Crystal & Space group & Case & Theory & Remark & Smallest-magnitude principal value of the ¹¹B hyperfine tensor [MHz] & ¹¹B principal hyperfine component A2 (intermediate in magnitude) [MHz] & ¹¹B hyperfine tensor eigenvalue of largest magnitude [MHz] & Core polarisation term of the ¹¹B isotropic HFCC [MHz] \\
\hline
boron nitride (BN) & F4̄3m & vacancy–hydrogen defect pair (V_B–Hᵢ), charge +1, spin 3/2, about C3v symmetry, nucleus: B with 4 N at 1.55 to 1.56 Å, 3.12 Å from the atom with the most spin, mean of 3 alike & HSE06 & a state with opposed spins is lower; not HSE06's ground state; in a test radical the isotropic part was over 25% off the all-electron value & -0.10 & -1.50 & -1.55 & -0.03 \\